{"compound": "hydroxylated monoclinic HfO2(-111) surface (2.3 terminal OH/nm², 2.3 bridging OH/nm²)", "system": "C atom (in C11H19O2; bonded to H and 2 C) of reacted 2,2,6,6-tetramethyl-3,5-heptanedione (enol) (split into C11H19O2 (on Hf) and H (on O)), surface coverage 0.57 nm⁻²", "method": "r²SCAN ΔSCF on r²SCAN+rVV10 geometries", "remark": "its lab check passed, but had no case like this; other products may be lower", "core-level C 1s binding energy (from the vacuum level of the adsorbate-free surface, calibrated to one measured line) [eV]": 289.29}
{"compound": "1 ML H(fcc)/Ru(0001)", "system": "C atom (in a molecule with no bond to the surface; bonded to 2 H, C and Al; one of 3 alike) of intact adsorbed AlEt3, surface coverage 0.99 nm⁻²", "method": "RPBE ΔSCF on r²SCAN+rVV10 geometries", "remark": "its lab check passed, but had no case like this", "core-level C 1s binding energy (from the Fermi level, calibrated to one measured line) [eV]": 282.87}
{"compound": "α-cristobalite SiO2(101) surface with 4.9 single silanol groups per nm²", "system": "C atom (in C5H5O3Ru; bonded to H, O and 2 C; one of 2 alike) of the adsorbed product of the step O-Ru(C5H5)* + O3 → O-Ru(C5H5O3)* (earlier: RuCp2 binds at O-H and loses Cp as CpH), surface coverage 0.61 nm⁻²", "method": "r²SCAN ΔSCF on r²SCAN+rVV10 geometries", "remark": "its lab check passed, but had no case like this; the product may have lower forms", "core-level C 1s binding energy (from the vacuum level of the adsorbate-free surface, calibrated to one measured line) [eV]": 292.02}